## rhombohedral Eu$_{2}$AsCl (R$\bar{3}$m, rhombohedral)
DFT-r2SCAN results
net moment: 3.50 μB/atom